Q: What does r²SCAN+rVV10 give for a free-standing brookite TiO$_2$(210) slab with 4 cation layers (H$_2$O adsorbed on both surfaces at 4 per 73 Å² each, indexed to lattice parameters 9.2, 5.4 and 5.1 Å) (remark: not checked against measurements; sensitive to the arrangement of H)?
A: The mean cation–anion bond length in cation layer 1 (numbered from the higher-vacuum-level side) is 1.940 angstrom, the mean cation–anion bond length in cation layer 2 (numbered from the higher-vacuum-level side) is 1.944 angstrom, the mean cation–anion bond length in cation layer 3 (numbered from the higher-vacuum-level side) is 1.943 angstrom and the mean cation–anion bond length in cation layer 4 (numbered from the higher-vacuum-level side) is 1.938 angstrom.

Task: estimate the r²SCAN+rVV10 result for an M-phase (P21/c) HfO$_2$ (-111) film with 3 layers of metal ions and vacuum on both sides (after adsorption of 4 H$_2$O per 44 Å² on each of the two surfaces) (remark: not checked against measurements).
Answer: average bond distance in metal layer 1 counting inward from the surface (mean of top and bottom) 2.134 angstrom and average bond distance in metal layer 2 counting inward from the surface (mean of top and bottom) 2.126 angstrom